Simulation summary

Q: What does HSE06 give for a Re_W center in CaWO4 (C2/c, #15) (1/4 substitution) (remark: doubtful)?
A: The substitution energy is 3.06 eV.

Task: estimate the AM05 result for ordered Sr2Sn0.5Si0.5O4 (F222, #22).
Answer: effective mass of electrons 0.45 m0

Task: estimate the HSE06 result for a Hf_Nb center (site 1 of 3) in Nb3WSi2C6 (P3m1, #156) (1/9 substitution) (remark: doubtful: the average over energy may be far from the value at the Fermi level itself, and can even change the other way).
Answer: N(E) within ~0.4 eV of E_F 0.311 states/eV per atom

Task: estimate the SevenNet-0+D3(BJ) (machine-learned potential) result for a Ge_Co center in Mn2CoAl (F-43m, #216) (1/8 substitution).
Answer: substitution energy -0.23 eV

Q: What does r2SCAN give for the (10-10) face of In2Se (P-3m1, #164) (10.5-Å-thick slab)?
A: The E_vac − E_F is 3.79 eV.

Task: estimate the SOGGA result for a V_Ta (q = 0) center (site 3 of 3) in Ta3W2N5 (Amm2, #38) (50-atom host supercell).
Answer: N(E) within ~0.4 eV of E_F 0.290 states/eV per atom

Task: estimate the r²SCAN+rVV10 result for NbMo3SSe7 (P3m1, #156).
Answer: lattice parameter a 3.327 Å and c-axis lattice parameter 25.91 Å

Task: estimate the PET-MAD-S 1.6 (machine-learned potential) result for Al3AsSb2 (P6_3mc, #186).
Answer: bulk modulus B 56 GPa